First-principles data

We ran r²SCAN on an O atom (bonded to 1 In, 1 Ga and 1 Zn; 2.84 Å from the defect) at an O vacancy (charge 0; the missing O was bonded to 3 In and 1 Zn; nearest metals In at 1.7 Å, Zn at 1.7 Å, In at 2.3 Å, In at 2.6 Å and Ga at 3.6 Å) in amorphous InGaZnO4 (a-InGaZnO4) (remark: such values missed their lab check; a learned potential made the glass) and found that its quadrupole coupling C_Q of ¹⁷O is 5.15 MHz and its field-gradient asymmetry η is 0.43.
We ran r²SCAN on an O atom (bonded to 3 Ga at 1.82 to 2.16 Å) in amorphous indium gallium zinc oxide with an atomic ratio of In:Ga:Zn = 2:2:1 (defect-free, quenched sample 7) (remark: such values missed their lab check; a learned potential made the glass) and found that its quadrupole coupling C_Q of ¹⁷O is 4.76 MHz and its field-gradient asymmetry η is 0.76.